* Ba3CrO6 in R-3: r²SCAN net magnetic moment 0.00 μB per atom
* RuFeNd in No. 74: r2SCAN+DMFT at 600 K with a fixed double counting (remark: 4f levels left out; 4f moments left out) magnetic ions' share of the states at the poorer edge of the gap by DMFT, taken as 0 if there is no gap or a wide band sets it 0.00 %, mean lasting moment of the Fe atoms by DMFT 1.86 μB
* Ag3NiF6 in P21/c: r2SCAN+U gain of a spin spiral over the lowest collinear order 0.0 meV per magnetic atom, share of a twist's cost that competing couplings take away 10 %, angle from collinear of the spiral's nearest spins that turn 0.00 °, twist of the spin spiral 0 ° per nm
* SrCrF4 in I4/mcm: spin-polarised G0W0 from HSE06 (with r2SCAN+U's spin-orbit coupling added) splitting of the conduction edge between the spins by G0W0 from HSE06 with spin-orbit coupling 0.75 eV, band gap by G0W0 from HSE06 with spin-orbit coupling 6.71 eV, margin from the conduction edge up to the lowest empty d level by G0W0 from HSE06 with spin-orbit coupling 1.28 eV
* In2AgTe3I in No. 1: derived from the RPA on the volume (on r2SCAN's orbitals) density by the RPA 5.68 g/cm³
* CdBe2Se3 in Fdd2: r²SCAN volume 20.5 Å³ per atom
* thortveitite-type In2Si2O7: r2SCAN+rVV10 density 5.05 g/cm³, energy above competing phases -27 meV/atom, cohesive energy 5.73 eV/atom [experiment: density = 5112 kg/m³, or 5.112 g/cm³]
* Mg2Ge2AsP3 in C2: HSE06 computed band gap 2.03 eV
* LaAgZnAs2 in P2/m: HSE06 computed least direct gap 0.79 eV
* Sc2SrF8 in No. 121: diffusion Monte Carlo on cohesion (with LDA's fixed nodes, against r2SCAN) correction by diffusion Monte Carlo to the cohesive energy 0.01 eV per atom
* ilmenite-type TiMnO3: r2SCAN+U largest atomic moment 4.16 μB, magnetisation 0.00 T, lead of parallel spins over the best other order -28.5 meV per magnetic atom [experiment: ordered moment = 4.55 μB (I, for Mn, neutron diffraction)]
* CaCTeO5 in No. 61: diffusion Monte Carlo on cohesion (with LDA's fixed nodes, against r2SCAN) correction by diffusion Monte Carlo to the cohesive energy -0.14 eV per atom